When one scandium atom incorporated on the rhodium sublattice of RhAl at 0.2 Å below the Al/Rh-terminated (110) face is calculated with rev-vdW-DF2, the signed vertical distance of Sc above the clean slab's top atoms is 0.50 Å, the shift of Sc from its lattice site is 0.69 Å, the minimum Sc–Al interatomic distance is 2.80 Å, the minimum Sc–Rh interatomic distance is 2.95 Å, the atoms-in-molecules (AIM) charge of scandium is 1.26 e and the maximum host-atom displacement is 0.21 Å.
We ran rev-vdW-DF2 on substitutional Sc at a site 2.2 Å below the Rh(111) surface and found that its signed vertical distance of Sc above the clean slab's top atoms is -2.08 Å, its shift of Sc from its lattice site is 0.08 Å, its minimum Sc–Rh interatomic distance is 2.66 Å, its atoms-in-molecules (AIM) charge of scandium is 1.44 e and its maximum host-atom displacement is 0.07 Å.
When a single Sc_Ru defect in the first atomic layer of Al/Ru-terminated RuAl(110) is calculated with rev-vdW-DF2, the signed vertical distance of Sc above the clean slab's top atoms is 0.38 Å, the shift of Sc from its lattice site is 0.40 Å, the minimum Sc–Al interatomic distance is 2.77 Å, the minimum Sc–Ru interatomic distance is 2.91 Å, the atoms-in-molecules (AIM) charge of scandium is 1.29 e and the maximum host-atom displacement is 0.22 Å.